Calculated properties

At the DFT (LDA) level, Cu2InGaW4O16 in C2 shows a hole mass (harmonic mean over directions) of 1.982 m_e.
According to MS2, a neutral Al-on-Cu antisite in θ-Al2Cu in I4/mcm (24-atom cell, Al-rich) (remark: doubtful: it includes the strain energy of another functional's geometry) has a defect formation energy of 0.2 eV.
At the DFT-PBE level, a (100) film of NbSiAs (around 10 angstroms thick, outermost arsenic swapped out for tin) shows a computed band gap of 0.0 eV.
At the MACE-MPA-0+D3(BJ) (machine-learned potential) level, a neutral Se vacancy (site 3 of 3) in Mo2SSe3 in P3m1 (24-atom cell, from the pure elements) shows a defect formation energy of 2.8 eV.
At the DFT-PBEsol level, a (112̄0) slab of Al₅P₃N₂ in R3m (3.6 Å thick) shows a computed smallest direct gap of 2.016 eV.
At the DFT-PBEsol level, a (100) slab of ZrTiGeSi₃ in C2 (4.3 Å thick) shows a surface energy of 1.6 J/m2.
At the DFT (LDA) level, O_N (next to 2 Nb and 4 Ta) in TaNb₃CN₃ in Pmm2 (16.7% O-doped) shows a density of states within about 0.4 eV of the Fermi level of 0.249 states/eV per atom.
At the DFT (LDA) level, a sheet of Pt₃Se₅S in R3 (number of layers: 1) (remark: doubtful) shows an ionization energy of 6.1 eV.